First-principles data

formula, space group, theory, remark, result
Ti2GaN, P63/mmc, r²SCAN, -, "CIE 1976 lightness 79; CIELAB a* (+ red, − green) -4; yellowness (b*) 2; C*_ab 4"
Ag2F3O2, P-1, HSE06, -, calculated E_g^dir 0.33 eV
Ni6SnY12, Im-3, r²SCAN, -, magnetic moment at the Ni site 0.08 Bohr magnetons
Ba2AuGe3, Fmmm, r²SCAN, -, "CIE 1976 lightness 72; CIELAB a* (+ red, − green) 0.00; yellowness (b*) 4; C*_ab 4"
Ca2Ge3Pt4Y, P-4m2, r²SCAN, -, σ_abs/V for a small spherical nanoparticle in water at λ = 400–700 nm 19 μm²/μm³; σ_abs/V for a small spherical nanoparticle in water at λ = 700–1350 nm 8.5 μm²/μm³
Ti3WMn2, P4/mmm, r²SCAN, -, interband ε_2 at 3 eV 16; interband ε_2 at 5 eV 11
Sr2Ti6O11N2, Cm, r2SCAN shifted to the HSE06 gap, -, direct absorption edge (α = 1 μm⁻¹) 3.11 eV; calculated absorption onset relative to the band gap 0.01 eV; direct absorption edge (α = 10 μm⁻¹) 3.63 eV; 589 nm absorption coefficient due to k-conserving transitions 0.00 per μm; maximum theoretical PV efficiency for a 0.5-micrometer-thick absorber (direct absorption only) 3.3 %
ordered Ba0.75Sr0.25MoO4, P1, r²SCAN, -, volume 16.2 A^3/atom
C28H36N12, P-1, r2SCAN+rVV10, -, distance between the nearest carbon and hydrogen atoms 1.08 Å; distance between the nearest carbon and nitrogen atoms 1.33 Å; nearest-neighbour N–N distance 1.33 Å
MoNa2O6Se, P213, HSE06, -, calculated E_g^dir 5.11 eV; calculated fundamental gap including spin–orbit effects 5.07 eV
Al2Ca6Ga, Immm, r²SCAN, -, enthalpy of formation -0.21 eV/atom
Fr5N3Pt3, P-62m, r2SCAN+rVV10, -, platinum 5d occupation number per atom 8.5; mean energy of the filled platinum 5d states measured from the Fermi level -3.77 eV; nitrogen 2p occupation number per atom 4.3; mean energy of the filled nitrogen 2p states measured from the Fermi level -4.44 eV
Al2CoMn2Ni2Pt, P-4m2, r²SCAN, -, resistivity–mean free path product along the worst axis 14.8 ×10⁻¹⁶ Ω m²; current spin polarization 73 %
Ba2UO5, C2/c, r²SCAN, -, energy above hull (E_hull) 0.0 meV/atom; cohesive energy 6.34 eV/atom; density 6.73 g/cm³; formation energy with SOC -3.405 eV/atom
Al2Ba3Ge2, Immm, r²SCAN, -, interband ε_2 at 3 eV 13; interband ε_2 at 5 eV 5.7
Cl8Co2NaTl, P-1, HSE06, -, size of the largest magnetic moment inside any cobalt atomic sphere 2.92 Bohr magnetons; size of the largest magnetic moment inside any chlorine atomic sphere 0.18 Bohr magnetons
PSb2Sn4, R-3m, r2SCAN+rVV10, -, mean atoms-in-molecules (AIM) charge on Sn 0.45 e; mean atoms-in-molecules (AIM) charge on Sb -0.43 e; mean atoms-in-molecules (AIM) charge on P -0.95 e
B6F2Li2O9, Cc, HSE06, -, calculated E_g^dir 8.20 eV; calculated fundamental gap including spin–orbit effects 8.11 eV
NaLi3Si6, Pnma, r²SCAN, -, "m*_h,a 0.32 m₀; m*_h,∥c 0.55 m₀; b-axis hole mass m_h,b 1.5 m₀"
Gd2GeO5, P21/c, r²SCAN, -, elastic stiffness constant C46 -20.7 GPa
zirconium tritelluride, P21/m, r2SCAN+rVV10, -, resistivity–mean free path product along the worst axis 339 ×10⁻¹⁶ Ω m²
VRuRhGa, P4mm, r²SCAN, -, magnitude of the Ga quadrupole coupling constant 11.8 MHz; Ga NQR frequency ν_NQR (highest line) 5.92 MHz
Ag4CuSc5, P4/mmm, r²SCAN, -, N(E_F) 0.68 per eV per atom
iron thioaluminate, I-42m, r2SCAN shifted to the HSE06 gap, -, n_o(589 nm) 2.13; index of refraction for c-polarized light (589 nm) 2.16
AsNdORu, P4/nmm, HSE06, 4f levels left out, calculated band gap 0.00 eV
AgGa(SeO4)2, C2/m, r²SCAN, -, "b-axis hole mass m_h,b 4.8 m₀; hole effective mass along a direction 6° from [101] 4.8 m₀; [10−1] hole mass 17 m₀"
AlAu3Zn2, Cmmm, r²SCAN, -, distance between the nearest gold and aluminum atoms 2.69 Å; distance between the nearest gold and zinc atoms 2.74 Å
Ga11LaO20Sr2, Cm, r²SCAN, -, elastic stiffness constant C46 3.1 GPa
Ca2Ga5Zn12, R-3m, r²SCAN, -, free-carrier plasma frequency 4.69 eV; √⟨v_F²⟩ 8.21 ×10⁵ m/s; ρ_0λ product 19.4 ×10⁻¹⁶ Ω m²; lowest Drude plasma frequency 4.40 eV; ħω_p (max) 4.83 eV; product of resistivity and electron mean free path along the most favourable axis 17.9 ×10⁻¹⁶ Ω m²
NpO6U2, P-3m1, r2SCAN+U, -, enthalpy of formation -3.67 eV/atom
YMg3Au2, Pmc21, r²SCAN, -, "CIE 1976 lightness 86; CIELAB a* (+ red, − green) -1; yellowness (b*) 1; C*_ab 1"
Al2La3MgO9, P-3m1, r²SCAN, -, enthalpy of formation -3.36 eV/atom